First-principles data

[r2SCAN] Al2Si2O7 in P21/c, Si_Al^0, supercell of 44 atoms: average outward displacement of the defect's nearest neighbors = 0.092 Å, maximum change in position of a host atom = 0.591 Å
[r2SCAN-L] V2MoB6 in P6/mmm, Va_Mo^0, supercell of 54 atoms: electronic density of states near the Fermi level (within about 0.4 eV) = 0.417 states/eV per atom
[vdW-DF-cx+U] MgCdZn2O4 in I-42m, v_Cd^0, supercell of 32 atoms: total spin magnetic moment of the cell = 2 Bohr magnetons, maximum atom-resolved spin moment = 0.396 Bohr magnetons
[r2SCAN+D3(BJ)-ATM+SOC] HfNbPd in P4/nmm, (100) surface plane, 6.8 Å thick film: WF = 3.5 eV
[PET-OMAD-S (machine-learned potential)] Ag3AuSe2 in R32: C44 = 6.81 GPa, νH = 0.420, polycrystalline longitudinal elastic wave velocity vl = 3.036 km/s, isotropic aggregate VS = 1.127 km/s, Debye characteristic temperature from elastic data = 137.3 K
[rVV10] ZrSeTe in P21/m, freestanding sheet, 1 layer thick: WF = 5.1 eV
[PBEsol] Th2Pb2IBr11 in P1 (remark: doubtful): electron effective mass m* = 0.91 m0
[r2SCAN] Co3AuSn2, (10-10) film, about 11 Å thick (on the ordered crystal's own axes), with Bi for the outermost Sn: calculated electronic band gap = 0.0 eV
[HSE06] CaPdCd in Pnma, (001) surface plane, 8.4 Å thick film (remark: doubtful): electronic density of states near the Fermi level (within about 0.2 eV) = 0.440 states/eV per atom
[PET-MAD-S 1.6 (machine-learned potential)] BaMgGa in P4/nmm, Cd_Ga, substitution level 1/8: ΔE_sub = 0.4 eV
[LDA] cubic CaZrF6 in Fm-3m, (001) surface plane, 4.3 Å thick film: VBM depth below vacuum = 8.8 eV
[PET-OMAD-S (machine-learned potential)] D022 TaAl3, Na_Ta, substitution level 1/9: ΔE_sub = 2.3 eV
[PBEsol] Na2HgBr4 in Cmmm, neutral Hg vacancy, 28-atom cell, from the pure elements: formation energy = 3.2 eV
[rVV10] Zr4Se2TeS5 in Cm: electron effective mass m* = 0.65 m0
[PBEsol] Y2Cu2O5 in C2/m, (010) surface, 3.9 Å film: EA = 4.6 eV
[HSE06] MgTi5N6 in C2/m, Sn_Ti (site 1 of 3), substitution level 1/15: ΔE_sub = 6.5 eV